Simulation summary

Na2YPuO4 (space group P2/m)
functional: DFT-r2SCAN
theoretical least direct gap: 1.00 eV
theoretical band gap with spin-orbit coupling: 0.79 eV

F6SrTi (space group R-3m)
functional: DFT-HSE06
theoretical least direct gap: 6.71 eV
theoretical band gap with spin-orbit coupling: 6.58 eV

LiSnTe2Tl (space group C2/m)
functional: DFT-HSE06
theoretical least direct gap: 1.29 eV
theoretical band gap with spin-orbit coupling: 0.70 eV
theoretical least direct gap with spin-orbit coupling: 1.10 eV

B4K2O7 (space group P-1)
functional: DFT-HSE06
theoretical least direct gap: 6.70 eV
theoretical band gap with spin-orbit coupling: 6.64 eV